| crystal | space group | case | theory | remark | result |
|---|---|---|---|---|---|
| pseudomorphic Pt on Rh(111) | - | 3 monolayers | r2SCAN+rVV10 | the slab's magnetism may be an artefact | work function (WF) 5.93 eV; d_min between first-ML atoms and substrate Rh 2.75 angstrom; Bader atomic charge averaged over the first layer -0.08 e; magnitude of the Hirshfeld spin population N↑ − N↓ per atom in the top layer 0.00 μ_B; d-band center of the top layer relative to the Fermi level -2.47 eV |
| the fcc Cu(001) / fcc Rh(001) junction | - | listed from the bottom up, matched at 10:9 surface cells, strained by up to 0.4%, each crystal's close-packed rows turned from the last one's by 18° | r2SCAN | an idealized interface | Bader charge per area on the lower Cu (positive = electron loss) 1.2 e/nm²; Bader charge transfer per unit area, top Rh (positive when this Rh donates electrons) -1.2 e/nm² |
| SiI2OH_ads → SiIOH_ads + I_ads on silicon-terminated tetragonal WSi2(112) | - | - | rev-vdW-DF2 | not checked against measurements | energy of reaction with all species adsorbed separately -0.32 eV |
| gallium zinc oxide (amorphous, 2 Ga per 1 Zn) | - | Ga atom (bonded to 4 O; 2.52 Å from the defect) at interstitial H (charge -1; as a hydroxyl; nearest metals Ga at 2.5 Å, Ga at 2.5 Å, Zn at 2.9 Å, Ga at 3.0 Å and Ga at 3.2 Å) | LAK on r2SCAN geometries | such values missed their lab check; a learned potential made the glass; metals trap two of the electrons, and in HSE06 such forms are almost never as stable as charge +1; includes a lasting rearrangement of the glass; the sign means little, as η is near 1 | ⁷¹Ga quadrupolar coupling constant C_Q 14.5 MHz |
| Mo(110) slab with a p(2×1) array of O adatoms in threefold-coordinated hollows (½ monolayer) | - | N atom (bonded to 2 H and N, and to Mo of the surface; one of 2 alike) of intact adsorbed N2H4, θ = 0.89 nm⁻² | r2SCAN on r2SCAN+rVV10 geometries | - | ground-state partial charge on N from Bader analysis -0.86 e; Bader charge on N in the core-hole state, including the charge of the hole -0.99 e; change in adsorbate Bader electron population from the ground state to the core-hole state (overestimates electron transfer) 0.54; difference between the highest and lowest initial-state N 1s shifts of like atoms 0.22 eV |
| (Y, Ta)-codoped t-Hf0.5Zr0.5O2 (P42/nmc) with dopants on 12.5% and 12.5% of cation sites, respectively | - | cell and ions relaxed to zero stress, single Hf12Zr12Y4Ta4O64 SQS cell | HSE06 | not checked against measurements | average high-frequency dielectric constant ε∞ 4.55 |
| amorphous phase of In-Ga-Zn-O with 3:1:1 cation stoichiometry | - | O atom (bonded to 2 In, 1 Ga and 1 Zn; 2.64 Å from the defect) at an O vacancy holding one H (charge -1; as H on metal; the missing O was bonded to 2 In and 1 Zn; nearest metals In at 1.6 Å, In at 2.1 Å, In at 2.2 Å, Zn at 2.6 Å and Zn at 3.1 Å) | r2SCAN | not checked against measurements; a learned potential made the glass; it may ionize in a larger cell; metals trap two of the electrons, and in HSE06 such forms are almost never as stable as charge +1; without the cell's charged background, about 0.2 eV higher per unit of positive charge; with the core hole its sign may differ | initial-state contribution to the O 1s binding energy shift from the average over O atoms in the defect-free film -0.28 eV; defect-induced initial-state shift in the O 1s binding energy of the same atom 0.13 eV |
| Rh5Ga2As | Pbam | structure optimized with r2SCAN, axes chosen so that b > a > c | r2SCAN + Boltzmann transport with a constant mean free path | not checked against measurements | transverse orbital magnetoresistance ratio averaged over three axes for field times mean free path of 100 T nm 2.4 %; transverse orbital magnetoresistance ratio averaged over three axes for field times mean free path of 1000 T nm 55 %; orbital LMR at B × MFP = 100 T nm (mean of three axes) 1.2 %; orbital LMR at B × MFP = 1000 T nm (mean of three axes) 23 % |